Simulation summary

reaction Hf(CH3O)(MeCp)2(CH3)(NH3)* → Hf(CH3O)(MeCp)2(CH3)* + NH3* on Hf/N-terminated HfN(100) by harmonic transition-state theory on rev-vdW-DF2 (remark: this method missed its lab check on barriers; the barrier may be far too high, as the path may not begin at the reactant's lowest pose; only an estimate, as no saddle converged) => 200 °C forward rate constant, log10(k/s⁻¹) 0.4, 300 °C forward rate constant, log10(k/s⁻¹) 2.8, 400 °C forward rate constant, log10(k/s⁻¹) 4.4, lg(k_rev/s⁻¹) at 300 °C, site-normalised, unit coverages 0.7